Simulation summary

formula, space group, functional, computed bandgap [eV]
tetragonal Ga3 Sr1 Zn1, I4̄m2, r²SCAN, 0.0
PbSe3, P21/m, GW (G0W0 from r2SCAN), 0.6
trigonal Cl6 Cs1 Ti1 Tl1, P312, HSE06, 2.9
tetragonal Ag1 Cr1 Pd2, P4/mmm, r²SCAN, 0.0
monoclinic Cs1 Mn1 Np1 S3, P2₁/m, r2SCAN+rVV10, 0.7
trigonal Ag1 Br6 Pu1 Rb1, P3̄1c, HSE06, 1.4
orthorhombic B4 Mn5 Zr2, Fmmm, r²SCAN, 0.0
CrMn2ZnN, P4/mmm, r²SCAN, 0.0